Relaxed structures from a DFT study of a neutral Te atom on Si's site in Br-covered Si(001)-2×1

They can include metastable forms and reference structures, such as a clean host or a free molecule. Learned potentials proposed many of the starting structures, and made any amorphous part.

A slab (Br16H32Si223Te), relaxed in r2SCAN+rVV10 with the first 64 atoms held:
272
Lattice="15.3748 0 0 0 15.3748 0 0 0 32.5" pbc="T T F"
H 1.133 1.922 6
H 2.711 1.922 6
H 4.977 1.922 6
H 6.554 1.922 6
H 8.82 1.922 6
H 10.398 1.922 6
H 12.664 1.922 6
H 14.242 1.922 6
H 1.133 5.766 6
H 2.711 5.766 6
H 4.977 5.766 6
H 6.554 5.766 6
H 8.82 5.766 6
H 10.398 5.766 6
H 12.664 5.766 6
H 14.242 5.766 6
H 1.133 9.609 6
H 2.711 9.609 6
H 4.977 9.609 6
H 6.554 9.609 6
H 8.82 9.609 6
H 10.398 9.609 6
H 12.664 9.609 6
H 14.242 9.609 6
H 1.133 13.453 6
H 2.711 13.453 6
H 4.977 13.453 6
H 6.554 13.453 6
H 8.82 13.453 6
H 10.398 13.453 6
H 12.664 13.453 6
H 14.242 13.453 6
Si 0 1.922 6.968
Si 3.844 1.922 6.968
Si 7.687 1.922 6.968
Si 11.531 1.922 6.968
Si 0 5.766 6.968
Si 3.844 5.766 6.968
Si 7.687 5.766 6.968
Si 11.531 5.766 6.968
Si 0 9.609 6.968
Si 3.844 9.609 6.968
Si 7.687 9.609 6.968
Si 11.531 9.609 6.968
Si 0 13.453 6.968
Si 3.844 13.453 6.968
Si 7.687 13.453 6.968
Si 11.531 13.453 6.968
Si 0 0 8.327
Si 3.844 0 8.327
Si 7.687 0 8.327
Si 11.531 0 8.327
Si 0 3.844 8.327
Si 3.844 3.844 8.327
Si 7.687 3.844 8.327
Si 11.531 3.844 8.327
Si 0 7.687 8.327
Si 3.844 7.687 8.327
Si 7.687 7.687 8.327
Si 11.531 7.687 8.327
Si 0 11.531 8.327
Si 3.844 11.531 8.327
Si 7.687 11.531 8.327
Si 11.531 11.531 8.327
Si 1.922 0.002 9.679
Si 5.766 0 9.687
Si 9.609 0.001 9.681
Si 13.453 0.001 9.687
Si 1.922 3.844 9.681
Si 5.765 3.844 9.688
Si 9.609 3.844 9.682
Si 13.453 3.844 9.687
Si 1.922 7.687 9.681
Si 5.765 7.688 9.687
Si 9.609 7.687 9.682
Si 13.453 7.688 9.688
Si 1.922 11.529 9.679
Si 5.765 11.53 9.687
Si 9.609 11.53 9.681
Si 13.453 11.531 9.687
Si 1.922 1.923 11.038
Si 5.765 1.922 11.049
Si 9.609 1.922 11.039
Si 13.453 1.922 11.049
Si 1.922 5.766 11.037
Si 5.765 5.766 11.048
Si 9.609 5.766 11.039
Si 13.454 5.765 11.048
Si 1.922 9.608 11.038
Si 5.765 9.609 11.049
Si 9.609 9.609 11.039
Si 13.453 9.609 11.049
Si 1.922 13.453 11.028
Si 5.765 13.452 11.047
Si 9.609 13.453 11.036
Si 13.453 13.453 11.047
Si 0.007 1.922 12.403
Si 3.837 1.922 12.403
Si 7.694 1.922 12.403
Si 11.525 1.922 12.403
Si 0.007 5.765 12.402
Si 3.836 5.766 12.402
Si 7.692 5.766 12.402
Si 11.526 5.765 12.402
Si 0.006 9.609 12.403
Si 3.837 9.609 12.403
Si 7.693 9.609 12.403
Si 11.525 9.609 12.403
Si 0.011 13.453 12.394
Si 3.833 13.453 12.394
Si 7.694 13.453 12.4
Si 11.524 13.453 12.4
Si 7.697 -0.002 13.761
Si 11.522 -0.001 13.761
Si 0.01 3.844 13.763
Si 3.833 3.845 13.763
Si 7.696 3.845 13.762
Si 11.522 3.845 13.762
Si 0.011 7.686 13.763
Si 3.834 7.687 13.763
Si 7.696 7.686 13.762
Si 11.522 7.686 13.762
Si 0.013 11.535 13.756
Si 3.83 11.535 13.756
Si 7.697 11.532 13.76
Si 11.521 11.533 13.761
Si 0.014 15.371 13.756
Si 3.831 15.371 13.756
Si 1.922 0 15.14
Si 9.609 -0.001 15.141
Si 1.922 3.845 15.144
Si 5.765 3.844 15.101
Si 9.609 3.843 15.139
Si 13.453 3.843 15.101
Si 1.921 7.686 15.144
Si 5.766 7.688 15.101
Si 9.609 7.688 15.139
Si 13.453 7.687 15.1
Si 1.922 11.531 15.14
Si 5.76 11.539 15.091
Si 9.609 11.532 15.141
Si 13.457 11.538 15.091
Si 5.761 15.368 15.092
Si 13.459 15.367 15.091
Si 5.757 1.913 16.438
Si 13.463 1.912 16.438
Si 5.756 9.62 16.438
Si 13.462 9.618 16.438
Si 1.922 1.922 16.509
Si 9.61 1.923 16.508
Si 1.922 5.766 16.513
Si 5.766 5.766 16.455
Si 9.609 5.766 16.508
Si 13.453 5.765 16.455
Si 1.922 9.609 16.509
Si 9.609 9.608 16.508
Si 1.922 13.453 16.508
Si 5.765 13.453 16.452
Si 9.609 13.453 16.513
Si 13.454 13.453 16.452
Si 3.875 1.92 17.838
Si 7.65 1.905 17.826
Si 11.57 1.906 17.825
Si 15.345 1.918 17.838
Si 3.877 5.766 17.845
Si 7.658 5.765 17.843
Si 11.56 5.766 17.843
Si 15.341 5.765 17.845
Si 3.873 9.614 17.838
Si 7.649 9.625 17.825
Si 11.569 9.626 17.825
Si 15.343 9.611 17.838
Si 3.875 13.454 17.839
Si 7.655 13.452 17.843
Si 11.564 13.453 17.843
Si 15.344 13.452 17.839
Si 3.888 0 19.2
Si 11.575 -0.001 19.206
Si 3.891 3.842 19.201
Si 7.61 3.826 19.174
Si 11.613 3.828 19.172
Si 15.329 3.84 19.2
Si 3.89 7.691 19.2
Si 7.605 7.703 19.172
Si 11.609 7.706 19.173
Si 15.327 7.689 19.201
Si 3.889 11.533 19.199
Si 7.643 11.532 19.206
Si 11.575 11.533 19.206
Si 15.33 11.531 19.2
Si 7.643 15.373 19.206
Si 15.329 15.372 19.199
Si 9.613 3.552 20.305
Si 9.606 7.981 20.303
Si 1.921 -0.001 20.464
Si 1.923 3.838 20.462
Si 1.921 7.693 20.462
Si 1.923 11.532 20.464
Si 9.609 11.557 20.473
Si 9.609 15.348 20.473
Si 5.763 11.538 20.649
Si 13.454 11.537 20.649
Si 5.764 15.369 20.65
Si 13.455 15.368 20.649
Si 5.765 3.84 20.657
Si 13.454 3.841 20.656
Si 5.764 7.69 20.656
Si 13.454 7.691 20.657
Si 9.612 1.847 21.835
Si 1.922 1.919 21.791
Si 1.922 5.766 21.78
Te 9.61 5.766 21.775
Si 1.922 9.612 21.791
Si 9.607 9.684 21.835
Si 1.922 13.453 21.793
Si 9.609 13.453 21.807
Si 5.765 1.915 22.045
Si 13.454 1.915 22.044
Si 5.75 5.766 22.043
Si 13.468 5.765 22.043
Si 5.764 9.616 22.044
Si 13.453 9.616 22.045
Si 5.764 13.453 22.047
Si 13.454 13.453 22.047
Si 0.098 1.918 23.281
Si 3.746 1.918 23.282
Si 7.779 1.907 23.297
Si 11.443 1.905 23.3
Si 0.108 5.766 23.281
Si 3.736 5.765 23.282
Si 0.098 9.613 23.281
Si 3.746 9.612 23.282
Si 7.776 9.626 23.299
Si 11.439 9.623 23.298
Si 0.097 13.453 23.285
Si 3.746 13.453 23.285
Si 7.781 13.455 23.288
Si 11.438 13.451 23.288
Si 7.606 5.767 23.517
Si 11.614 5.763 23.52
Si 0.715 -0.001 24.494
Si 3.127 -0.001 24.495
Si 0.715 3.84 24.49
Si 3.128 3.839 24.49
Si 8.412 3.797 24.528
Si 10.812 3.794 24.533
Si 0.715 7.692 24.489
Si 3.127 7.691 24.491
Si 8.406 7.737 24.531
Si 10.807 7.733 24.53
Si 0.717 11.532 24.495
Si 3.128 11.532 24.494
Si 8.402 11.544 24.505
Si 10.813 11.54 24.504
Si 8.405 15.365 24.504
Si 10.816 15.362 24.505
Br 3.861 0.002 26.591
Br 15.352 0.003 26.589
Br 3.87 3.847 26.584
Br 7.688 3.804 26.63
Br 11.53 3.796 26.637
Br 15.349 3.849 26.584
Br 3.865 7.683 26.586
Br 7.683 7.733 26.633
Br 11.525 7.728 26.634
Br 15.344 7.684 26.582
Br 3.866 11.528 26.589
Br 7.672 11.547 26.603
Br 11.549 11.538 26.6
Br 15.358 11.529 26.591
Br 7.669 15.367 26.599
Br 11.546 15.359 26.603

A slab (Br16H32Si223Te), relaxed in r2SCAN+rVV10 with the first 64 atoms held:
272
Lattice="15.3748 0 0 0 15.3748 0 0 0 32.5" pbc="T T F"
H 1.133 1.922 6
H 2.711 1.922 6
H 4.977 1.922 6
H 6.554 1.922 6
H 8.82 1.922 6
H 10.398 1.922 6
H 12.664 1.922 6
H 14.242 1.922 6
H 1.133 5.766 6
H 2.711 5.766 6
H 4.977 5.766 6
H 6.554 5.766 6
H 8.82 5.766 6
H 10.398 5.766 6
H 12.664 5.766 6
H 14.242 5.766 6
H 1.133 9.609 6
H 2.711 9.609 6
H 4.977 9.609 6
H 6.554 9.609 6
H 8.82 9.609 6
H 10.398 9.609 6
H 12.664 9.609 6
H 14.242 9.609 6
H 1.133 13.453 6
H 2.711 13.453 6
H 4.977 13.453 6
H 6.554 13.453 6
H 8.82 13.453 6
H 10.398 13.453 6
H 12.664 13.453 6
H 14.242 13.453 6
Si 0 1.922 6.968
Si 3.844 1.922 6.968
Si 7.687 1.922 6.968
Si 11.531 1.922 6.968
Si 0 5.766 6.968
Si 3.844 5.766 6.968
Si 7.687 5.766 6.968
Si 11.531 5.766 6.968
Si 0 9.609 6.968
Si 3.844 9.609 6.968
Si 7.687 9.609 6.968
Si 11.531 9.609 6.968
Si 0 13.453 6.968
Si 3.844 13.453 6.968
Si 7.687 13.453 6.968
Si 11.531 13.453 6.968
Si 0 0 8.327
Si 3.844 0 8.327
Si 7.687 0 8.327
Si 11.531 0 8.327
Si 0 3.844 8.327
Si 3.844 3.844 8.327
Si 7.687 3.844 8.327
Si 11.531 3.844 8.327
Si 0 7.687 8.327
Si 3.844 7.687 8.327
Si 7.687 7.687 8.327
Si 11.531 7.687 8.327
Si 0 11.531 8.327
Si 3.844 11.531 8.327
Si 7.687 11.531 8.327
Si 11.531 11.531 8.327
Si 1.922 0.001 9.68
Si 5.765 0 9.688
Si 9.609 0 9.681
Si 13.453 0 9.687
Si 1.922 3.843 9.681
Si 5.765 3.844 9.688
Si 9.609 3.843 9.681
Si 13.453 3.843 9.688
Si 1.922 7.688 9.681
Si 5.765 7.688 9.688
Si 9.609 7.688 9.681
Si 13.453 7.688 9.687
Si 1.922 11.53 9.68
Si 5.765 11.531 9.688
Si 9.609 11.531 9.681
Si 13.453 11.531 9.687
Si 1.922 1.922 11.038
Si 5.764 1.922 11.049
Si 9.608 1.922 11.038
Si 13.454 1.922 11.049
Si 1.923 5.766 11.036
Si 5.764 5.766 11.049
Si 9.608 5.766 11.037
Si 13.454 5.766 11.048
Si 1.922 9.609 11.038
Si 5.764 9.609 11.049
Si 9.608 9.61 11.038
Si 13.454 9.61 11.049
Si 1.924 13.453 11.033
Si 5.765 13.453 11.049
Si 9.608 13.453 11.036
Si 13.455 13.453 11.047
Si 0.008 1.92 12.403
Si 3.836 1.922 12.404
Si 7.693 1.921 12.403
Si 11.524 1.921 12.4
Si 0.008 5.765 12.401
Si 3.836 5.766 12.403
Si 7.693 5.765 12.402
Si 11.525 5.766 12.4
Si 0.008 9.61 12.403
Si 3.837 9.609 12.404
Si 7.693 9.61 12.403
Si 11.524 9.611 12.4
Si 0.012 13.453 12.397
Si 3.835 13.453 12.401
Si 7.692 13.453 12.402
Si 11.525 13.453 12.396
Si 3.83 -0.001 13.761
Si 7.694 -0.001 13.763
Si 0.014 3.844 13.76
Si 3.832 3.845 13.763
Si 7.694 3.843 13.761
Si 11.522 3.844 13.758
Si 0.014 7.687 13.76
Si 3.832 7.687 13.763
Si 7.694 7.687 13.761
Si 11.522 7.688 13.758
Si 0.016 11.535 13.759
Si 3.83 11.533 13.761
Si 7.695 11.532 13.763
Si 11.521 11.534 13.757
Si 0.016 15.371 13.759
Si 11.521 15.372 13.757
Si 1.923 0 15.148
Si 1.922 3.845 15.147
Si 5.764 3.844 15.102
Si 9.609 3.842 15.137
Si 13.455 3.842 15.094
Si 1.922 7.687 15.147
Si 5.764 7.687 15.102
Si 9.609 7.69 15.137
Si 13.455 7.69 15.094
Si 1.923 11.531 15.147
Si 5.76 11.534 15.1
Si 9.61 11.535 15.138
Si 13.456 11.541 15.09
Si 5.76 15.372 15.1
Si 9.61 15.371 15.138
Si 13.456 15.365 15.09
Si 5.754 1.919 16.449
Si 13.464 1.911 16.432
Si 13.461 5.766 16.441
Si 5.754 9.612 16.449
Si 13.464 9.62 16.432
Si 1.925 1.924 16.517
Si 9.609 1.919 16.503
Si 1.926 5.766 16.517
Si 5.76 5.766 16.456
Si 9.606 5.766 16.501
Si 1.925 9.607 16.517
Si 9.609 9.612 16.503
Si 1.92 13.453 16.516
Si 5.758 13.453 16.454
Si 9.606 13.453 16.513
Si 13.448 13.453 16.455
Si 7.651 1.906 17.826
Si 11.575 1.903 17.814
Si 15.34 1.917 17.838
Si 7.658 5.766 17.837
Si 11.564 5.766 17.821
Si 15.343 5.766 17.841
Si 7.651 9.625 17.826
Si 11.575 9.628 17.814
Si 15.341 9.614 17.838
Si 7.65 13.453 17.84
Si 11.556 13.453 17.848
Si 15.338 13.453 17.843
Si 3.874 1.932 17.855
Si 3.876 5.766 17.856
Si 3.874 9.6 17.856
Si 3.871 13.453 17.85
Si 3.884 0.005 19.207
Si 11.57 0.004 19.207
Si 15.322 -0.001 19.203
Si 7.61 3.83 19.179
Si 11.628 3.83 19.158
Si 15.334 3.84 19.196
Si 3.904 3.852 19.227
Si 3.904 7.679 19.227
Si 7.609 7.701 19.179
Si 11.627 7.701 19.159
Si 15.334 7.691 19.196
Si 3.885 11.527 19.207
Si 7.63 11.534 19.202
Si 11.571 11.527 19.207
Si 15.323 11.532 19.204
Si 7.63 15.372 19.203
Si 9.634 3.682 20.325
Si 9.633 7.848 20.327
Si 1.914 0.002 20.469
Si 1.917 3.847 20.47
Si 1.917 7.685 20.47
Si 1.914 11.529 20.469
Si 9.596 11.533 20.467
Si 9.596 15.373 20.467
Si 5.759 0.008 20.659
Si 13.446 0.001 20.657
Si 13.462 3.835 20.657
Si 5.782 3.87 20.69
Si 5.781 7.661 20.69
Si 13.462 7.697 20.657
Si 5.759 11.524 20.659
Si 13.446 11.53 20.657
Si 1.909 1.924 21.796
Si 9.577 1.901 21.824
Si 1.874 5.766 21.798
Te 9.395 5.765 21.819
Si 1.909 9.608 21.797
Si 9.576 9.63 21.825
Si 1.916 13.453 21.794
Si 9.606 13.453 21.791
Si 13.448 5.766 22.041
Si 5.752 13.453 22.04
Si 13.44 13.453 22.05
Si 5.766 1.929 22.056
Si 13.441 1.921 22.057
Si 5.804 5.766 22.135
Si 5.766 9.603 22.057
Si 13.441 9.61 22.058
Si 3.725 5.766 23.241
Si 0.088 1.929 23.295
Si 3.737 1.926 23.28
Si 11.411 1.936 23.29
Si 7.764 1.976 23.335
Si 0.075 5.766 23.316
Si 0.088 9.602 23.295
Si 3.737 9.606 23.281
Si 7.764 9.557 23.336
Si 11.41 9.597 23.289
Si 0.088 13.453 23.279
Si 3.738 13.453 23.291
Si 7.774 13.454 23.263
Si 11.422 13.453 23.296
Si 11.476 5.766 23.356
Si 6.89 5.767 24.273
Si 0.702 -0.001 24.491
Si 3.116 0.005 24.495
Si 8.375 0.004 24.48
Si 10.787 0.007 24.498
Si 0.729 3.841 24.516
Si 10.741 3.838 24.504
Si 3.143 3.857 24.481
Si 0.729 7.69 24.516
Si 3.143 7.674 24.482
Si 10.741 7.694 24.504
Si 0.702 11.532 24.491
Si 3.115 11.526 24.496
Si 8.374 11.528 24.48
Si 10.786 11.525 24.498
Si 8.304 3.891 24.646
Si 8.305 7.642 24.646
Br 3.954 3.837 26.547
Br 11.7 3.879 26.508
Br 3.953 7.697 26.548
Br 11.702 7.652 26.507
Br 3.82 0.004 26.6
Br 11.497 0.019 26.601
Br 0.063 3.838 26.635
Br 0.063 7.694 26.635
Br 3.819 11.53 26.601
Br 11.496 11.512 26.602
Br 15.318 11.536 26.578
Br 7.602 11.604 26.558
Br 7.604 15.301 26.558
Br 15.319 15.37 26.578
Br 7.989 3.548 26.838
Br 7.989 7.983 26.838

A slab (Br16H32Si223Te), relaxed in r2SCAN+rVV10 with the first 64 atoms held:
272
Lattice="15.3748 0 0 0 15.3748 0 0 0 32.5" pbc="T T F"
H 1.133 1.922 6
H 2.711 1.922 6
H 4.977 1.922 6
H 6.554 1.922 6
H 8.82 1.922 6
H 10.398 1.922 6
H 12.664 1.922 6
H 14.242 1.922 6
H 1.133 5.766 6
H 2.711 5.766 6
H 4.977 5.766 6
H 6.554 5.766 6
H 8.82 5.766 6
H 10.398 5.766 6
H 12.664 5.766 6
H 14.242 5.766 6
H 1.133 9.609 6
H 2.711 9.609 6
H 4.977 9.609 6
H 6.554 9.609 6
H 8.82 9.609 6
H 10.398 9.609 6
H 12.664 9.609 6
H 14.242 9.609 6
H 1.133 13.453 6
H 2.711 13.453 6
H 4.977 13.453 6
H 6.554 13.453 6
H 8.82 13.453 6
H 10.398 13.453 6
H 12.664 13.453 6
H 14.242 13.453 6
Si 0 1.922 6.968
Si 3.844 1.922 6.968
Si 7.687 1.922 6.968
Si 11.531 1.922 6.968
Si 0 5.766 6.968
Si 3.844 5.766 6.968
Si 7.687 5.766 6.968
Si 11.531 5.766 6.968
Si 0 9.609 6.968
Si 3.844 9.609 6.968
Si 7.687 9.609 6.968
Si 11.531 9.609 6.968
Si 0 13.453 6.968
Si 3.844 13.453 6.968
Si 7.687 13.453 6.968
Si 11.531 13.453 6.968
Si 0 0 8.327
Si 3.844 0 8.327
Si 7.687 0 8.327
Si 11.531 0 8.327
Si 0 3.844 8.327
Si 3.844 3.844 8.327
Si 7.687 3.844 8.327
Si 11.531 3.844 8.327
Si 0 7.687 8.327
Si 3.844 7.687 8.327
Si 7.687 7.687 8.327
Si 11.531 7.687 8.327
Si 0 11.531 8.327
Si 3.844 11.531 8.327
Si 7.687 11.531 8.327
Si 11.531 11.531 8.327
Si 1.922 0 9.681
Si 5.766 0 9.685
Si 9.61 0 9.681
Si 13.453 0 9.679
Si 1.922 3.843 9.682
Si 5.766 3.843 9.687
Si 9.609 3.843 9.682
Si 13.453 3.843 9.687
Si 1.922 7.687 9.683
Si 5.766 7.687 9.688
Si 9.609 7.687 9.683
Si 13.453 7.687 9.687
Si 1.922 11.532 9.682
Si 5.766 11.532 9.687
Si 9.61 11.532 9.682
Si 13.453 11.531 9.687
Si 1.921 1.921 11.039
Si 5.766 1.92 11.048
Si 9.61 1.92 11.039
Si 13.453 1.917 11.041
Si 1.921 5.765 11.039
Si 5.766 5.764 11.049
Si 9.61 5.765 11.039
Si 13.453 5.766 11.048
Si 1.921 9.61 11.039
Si 5.766 9.61 11.049
Si 9.61 9.61 11.039
Si 13.453 9.609 11.048
Si 1.921 13.455 11.039
Si 5.765 13.455 11.048
Si 9.61 13.454 11.039
Si 13.452 13.458 11.041
Si 0.001 1.916 12.398
Si 3.837 1.919 12.402
Si 7.694 1.919 12.402
Si 11.53 1.917 12.398
Si 0.005 5.765 12.403
Si 3.838 5.764 12.403
Si 7.694 5.764 12.403
Si 11.526 5.765 12.403
Si 0.005 9.609 12.403
Si 3.838 9.611 12.403
Si 7.693 9.61 12.403
Si 11.527 9.61 12.403
Si 0.001 13.458 12.397
Si 3.837 13.456 12.402
Si 7.694 13.455 12.402
Si 11.53 13.459 12.398
Si 0.009 -0.001 13.764
Si 3.835 0 13.766
Si 7.697 -0.001 13.766
Si 11.522 0.001 13.764
Si 0.002 3.836 13.753
Si 3.832 3.84 13.759
Si 7.7 3.84 13.759
Si 11.53 3.837 13.753
Si 0.009 7.687 13.763
Si 3.832 7.688 13.76
Si 7.699 7.687 13.76
Si 11.522 7.688 13.763
Si 0.001 11.538 13.752
Si 3.831 11.535 13.759
Si 7.699 11.534 13.759
Si 11.529 11.539 13.753
Si 1.922 0 15.146
Si 5.766 0 15.106
Si 9.609 0 15.146
Si 13.453 0 15.105
Si 1.912 3.83 15.127
Si 5.766 3.835 15.096
Si 9.62 3.83 15.127
Si 13.453 3.842 15.104
Si 1.923 7.687 15.143
Si 5.765 7.687 15.097
Si 9.608 7.687 15.143
Si 13.453 7.687 15.107
Si 1.91 11.545 15.126
Si 5.765 11.539 15.096
Si 9.619 11.544 15.127
Si 13.453 11.532 15.104
Si 5.766 5.758 16.442
Si 5.765 9.616 16.441
Si 1.922 1.922 16.514
Si 5.766 1.922 16.461
Si 9.61 1.92 16.515
Si 13.453 1.922 16.458
Si 1.906 5.752 16.494
Si 9.627 5.751 16.494
Si 13.454 5.764 16.459
Si 1.904 9.624 16.493
Si 9.626 9.623 16.494
Si 13.453 9.611 16.459
Si 1.921 13.454 16.514
Si 5.765 13.452 16.461
Si 9.61 13.453 16.514
Si 13.454 13.452 16.458
Si 3.874 1.919 17.85
Si 7.657 1.918 17.849
Si 11.561 1.922 17.847
Si 15.346 1.923 17.847
Si 3.86 5.719 17.802
Si 7.672 5.718 17.801
Si 11.562 5.763 17.85
Si 3.859 9.657 17.8
Si 7.67 9.656 17.802
Si 3.874 13.457 17.849
Si 7.657 13.455 17.849
Si 11.561 13.451 17.846
Si 15.346 13.452 17.848
Si 15.346 5.764 17.851
Si 11.561 9.609 17.85
Si 15.344 9.611 17.85
Si 3.648 7.689 19.002
Si 7.881 7.687 19.004
Si 3.888 0.001 19.214
Si 7.643 -0.001 19.214
Si 11.574 -0.001 19.205
Si 15.333 0 19.206
Si 3.889 3.838 19.213
Si 7.642 3.838 19.211
Si 11.579 3.843 19.21
Si 15.329 3.844 19.21
Si 11.589 7.686 19.211
Si 15.317 7.688 19.211
Si 3.889 11.537 19.211
Si 7.642 11.536 19.213
Si 11.578 11.53 19.21
Si 15.328 11.531 19.211
Si 1.921 0 20.48
Si 9.611 -0.001 20.478
Si 1.92 3.842 20.48
Si 9.611 3.842 20.478
Si 1.886 7.688 20.498
Si 9.646 7.685 20.498
Si 1.921 11.532 20.479
Si 9.612 11.53 20.478
Si 5.765 -0.001 20.668
Si 13.453 -0.001 20.65
Si 5.766 3.81 20.666
Si 13.454 3.844 20.664
Te 5.765 7.685 20.688
Si 13.453 7.687 20.669
Si 13.453 11.53 20.664
Si 5.765 11.564 20.665
Si 1.92 1.923 21.811
Si 9.614 1.922 21.807
Si 1.923 5.759 21.817
Si 9.608 5.757 21.818
Si 1.924 9.616 21.818
Si 9.609 9.614 21.816
Si 1.919 13.452 21.81
Si 9.612 13.45 21.807
Si 13.454 1.916 22.047
Si 13.452 13.457 22.047
Si 5.767 1.914 22.073
Si 13.453 5.765 22.061
Si 13.453 9.609 22.061
Si 5.763 13.459 22.072
Si 5.765 5.502 22.292
Si 5.767 9.867 22.288
Si 0.088 1.918 23.294
Si 3.742 1.925 23.306
Si 7.794 1.925 23.301
Si 11.444 1.916 23.293
Si 0.095 5.762 23.308
Si 11.437 5.76 23.308
Si 0.095 9.613 23.308
Si 11.436 9.611 23.308
Si 7.791 13.446 23.301
Si 0.087 13.457 23.294
Si 3.739 13.45 23.305
Si 11.442 13.455 23.293
Si 3.704 5.743 23.36
Si 7.827 5.741 23.36
Si 3.706 9.632 23.36
Si 7.827 9.628 23.358
Si 0.708 0 24.507
Si 3.119 0 24.506
Si 0.683 3.83 24.528
Si 3.086 3.816 24.549
Si 8.447 3.815 24.547
Si 10.849 3.828 24.528
Si 0.703 7.688 24.528
Si 3.112 7.688 24.544
Si 8.419 7.685 24.544
Si 10.829 7.685 24.527
Si 0.682 11.544 24.528
Si 10.847 11.543 24.527
Si 3.086 11.558 24.548
Si 8.444 11.556 24.546
Si 8.412 15.373 24.499
Si 10.823 15.373 24.505
Br 7.664 0.001 26.591
Br 15.353 0.003 26.606
Br 3.837 3.827 26.638
Br 7.692 3.827 26.635
Br 11.589 3.834 26.622
Br 15.317 3.841 26.622
Br 3.857 7.686 26.636
Br 7.675 7.688 26.635
Br 11.571 7.684 26.623
Br 15.336 7.69 26.623
Br 3.838 11.545 26.637
Br 7.691 11.547 26.634
Br 11.587 11.533 26.621
Br 15.318 11.539 26.622
Br 3.854 15.372 26.603
Br 11.552 15.371 26.604
